DFT results

We ran DFT-r2SCAN on the 30° Shockley partial in SiC (space group F-43m) (Burgers vector 1/6⟨112⟩, line along ⟨110⟩, glide plane (111), core structure: shuffle set, without the glide set's core column, dipole array with cores 14 Å apart) (remark: not checked against measurements; the cell has little or no gap, so it may not be converged) and found that its d_min(Si-C) at the C core is 1.80 angstrom and its maximum Si–C bond length at the C core is 1.96 angstrom.